Simulation summary

V4Ni (space group Fmmm, #69)
functional: DFT-PBEsol
calculated band gap E_g: 0.00 eV